{"formula": "Sc₄MgIn₃", "sg": "I4/mmm, no. 139", "xc": "r2SCAN+rVV10", "ρ [g/cm^3]": 5.15, "energy above the convex hull of competing phases [meV/atom]": 16, "atomisation energy per atom [eV atom⁻¹]": 3.79, "D(E_F) [per eV per atom]": 0.53}
{"formula": "RbLiTiF₆", "sg": "P2₁/c, no. 14", "xc": "r2SCAN", "ρ [g/cm^3]": 3.32, "energy above the convex hull of competing phases [meV/atom]": 1, "atomisation energy per atom [eV atom⁻¹]": 4.89}
{"formula": "chromium vanadate (CrVO₄)", "sg": "C2/m, no. 12", "xc": "r2SCAN+U", "ρ [g/cm^3]": 4.05, "energy above the convex hull of competing phases [meV/atom]": 31}
{"formula": "Hf₂CoIn", "sg": "P4/mmm, no. 123", "xc": "r2SCAN", "ρ [g/cm^3]": 11.78, "energy above the convex hull of competing phases [meV/atom]": 79, "atomisation energy per atom [eV atom⁻¹]": 5.23, "D(E_F) [per eV per atom]": 0.63}
{"formula": "chalcopyrite-type CuPN₂", "xc": "r2SCAN", "ρ [g/cm^3]": 5.33, "energy above the convex hull of competing phases [meV/atom]": 11, "atomisation energy per atom [eV atom⁻¹]": 4.48}
{"formula": "DyCo₃Si₂", "sg": "P6/mmm, no. 191", "xc": "r2SCAN", "ρ [g/cm^3]": 8.23, "energy above the convex hull of competing phases [meV/atom]": 44, "D(E_F) [per eV per atom]": 0.39}
{"formula": "Ba3In", "sg": "P63/m", "xc": "PBEsol", "ρ [g/cm^3]": 4.95, "energy above the convex hull of competing phases [meV/atom]": -13, "D(E_F) [per eV per atom]": 0.68}
{"formula": "strontium pyroniobate (Sr₂Nb₂O₇)", "sg": "P1̄, no. 2", "xc": "r2SCAN", "ρ [g/cm^3]": 4.80, "energy above the convex hull of competing phases [meV/atom]": 71, "atomisation energy per atom [eV atom⁻¹]": 6.43, "measured": "Sr2Nb2O7 (Cmc21): density 5.206 g/cm³ (from XRD lattice parameters)"}
{"formula": "K₂Ca₂Ge₂O₇", "sg": "P3̄1m, no. 162", "xc": "r2SCAN", "ρ [g/cm^3]": 3.66, "energy above the convex hull of competing phases [meV/atom]": 2, "atomisation energy per atom [eV atom⁻¹]": 4.98}
{"formula": "Mn₂Rh", "sg": "Cmcm, no. 63", "xc": "r2SCAN", "ρ [g/cm^3]": 8.45, "energy above the convex hull of competing phases [meV/atom]": -29, "atomisation energy per atom [eV atom⁻¹]": 4.36, "D(E_F) [per eV per atom]": 0.45}
{"formula": "MgHg₂CdTe₄", "sg": "I4̄2m, no. 121", "xc": "r2SCAN", "ρ [g/cm^3]": 6.22, "energy above the convex hull of competing phases [meV/atom]": 10, "atomisation energy per atom [eV atom⁻¹]": 2.10}
{"formula": "In₃AsS₃", "sg": "Cm, no. 8", "xc": "r2SCAN+rVV10", "ρ [g/cm^3]": 4.47, "energy above the convex hull of competing phases [meV/atom]": 73, "atomisation energy per atom [eV atom⁻¹]": 3.47}
{"formula": "Zr₂AlN", "sg": "Cmcm, no. 63", "xc": "r2SCAN", "ρ [g/cm^3]": 5.84, "energy above the convex hull of competing phases [meV/atom]": 53, "atomisation energy per atom [eV atom⁻¹]": 6.14, "D(E_F) [per eV per atom]": 0.37}
{"formula": "AgTe₂", "sg": "Pa3̄, no. 205", "xc": "r2SCAN", "ρ [g/cm^3]": 6.98, "energy above the convex hull of competing phases [meV/atom]": 13, "atomisation energy per atom [eV atom⁻¹]": 2.50, "D(E_F) [per eV per atom]": 0.59}
{"formula": "NiRu3", "sg": "P63/mmc", "xc": "r2SCAN", "ρ [g/cm^3]": 11.75, "energy above the convex hull of competing phases [meV/atom]": 119, "atomisation energy per atom [eV atom⁻¹]": 5.77, "D(E_F) [per eV per atom]": 1.09}
{"formula": "BiMoO4", "sg": "Pna21", "xc": "r2SCAN", "ρ [g/cm^3]": 7.58, "energy above the convex hull of competing phases [meV/atom]": 53, "atomisation energy per atom [eV atom⁻¹]": 5.00}